DFT-PBEsol run on diamond (carbon), Ir_C, charge -1 (remark: from a small supercell, whose images affect the defect strongly) finished: d(Ir–C) to the closest C atom = 1.82 angstrom, distance from Ir to each of its 2nd to 4th closest C neighbours = 1.86 angstrom